Computed values

Calculations on ScTaO$_{4}$ (scandium tantalate) (space group Pnc2, no. 30) (-0.8% uniaxial deformation along [001]) with GGA-PBEsol yield a total energy per atom referenced to zero strain of 0.395 meV per atom and a uniaxial normal stress (compression negative) of -1.392 GPa.
With GGA-PBEsol, we obtain for Pd$_{4}$InBi (space group P$\bar{6}$m2, no. 187) (pressurized to 8 GPa) a N(E) within ~0.2 eV of E$_{F}$ of 0.484 states/eV per atom.
Calculations on Sn2Si3Ge5 (space group R3m) (+0.75% uniaxial strain along [0001]) with GFN1-xTB (tight binding) yield a total energy per atom referenced to zero strain of 0.469 meV per atom and a uniaxial normal stress (compression negative) of 0.773 GPa.
Calculations on CuPt-ordered GaAlAs2 (space group R3m) (+3% uniaxial strain along [1-100]) with HSE06@PBE yield a computed bandgap energy of 1.05 eV.
Calculations on Hf$_{2}$CN (space group R$\bar{3}$m, no. 166) (+1% uniaxial deformation along [100]) with GGA-PBEsol yield a N(E) within ~0.2 eV of E$_{F}$ of 0.229 states/eV per atom and an average electron speed at the Fermi level of 8.787 10⁵ m/s.
Calculations on a sheet of InTe (indium monotelluride) (uniaxial ΔL/L$_{0}$ = +1% along the in-plane direction orthogonal to a shortest lattice vector) with HSE06@PBE yield an E$_{vac}$ − E$_{CBM}$ of 3.91 eV.
With GGA-PBE, we obtain for Mg$_{2}$SiGeO$_{6}$ (space group R3, no. 146) a frequency of the lowest Γ-point optical mode (negative values denote imaginary frequencies) of 208.0 cm-1, a mean electronic dielectric constant ε$_{∞}$ of 3.584, a long-wavelength refractive index n$_{∞}$ averaged over polarisation directions of 1.893 and a refractive index difference n$_{e}$ − n$_{o}$ of 0.031.
With RPBE, we obtain for Al$_{2}$PBi (space group R3m, no. 160) (remark: doubtful: it includes the strain energy of another functional's geometry) a formation energy per atom of -0.13 eV/atom.
Calculations on Mg$_{3}$Ni$_{3}$As$_{4}$ (space group P$\bar{4}$3m, no. 215) with AM05 yield a formation energy per atom of -0.28 eV/atom.
Calculations on VNbO4 (space group Cmmm) (spins alternating (010) planes) with PBE+U yield a N(E) within ~0.4 eV of E$_{F}$ of 0.565 states/eV per atom and a maximum site-projected spin moment of 1.714 Bohr magnetons.
With r2SCAN+SOC, we obtain for BeCdHgSe$_{3}$ (space group P3m1, no. 156) a formation energy per atom of -0.55 eV/atom.
Calculations on TiS$_{2}$ (titanium(IV) sulfide) (space group Fd$\bar{3}$m, no. 227) (fixed MnS$_{2}$ cell) with GGA-PBEsol yield a mean NN distance of 2.382 Å and a mean bond length between the Ti site and its 6 nearest neighbours of 2.382 Å.